We ran DFT-PBE on trigonal Ga3P2As (P3m1, trigonal) and found that its cell volume per atom is 22.2 Å^3/atom.